DFT results

Q: What does r2SCAN meta-GGA give for IrO2 (space group P42/mnm) (rutile-type structure, in tension along [110], other stresses relaxed) (remark: past the first instability in r2SCAN)?
A: The separation of the iridium–oxygen neighbours most extended by the load at 15% applied tensile strain is 2.266 Å, the separation of the iridium–oxygen neighbours most extended by the load at 16.3% applied tensile strain is 2.306 Å, the separation of the iridium–oxygen neighbours most extended by the load at 17.5% applied tensile strain is 2.345 Å, the separation of the iridium–oxygen neighbours most extended by the load at 18.8% applied tensile strain is 2.393 Å and the separation of the iridium–oxygen neighbours most extended by the load at 20% applied tensile strain is 2.447 Å.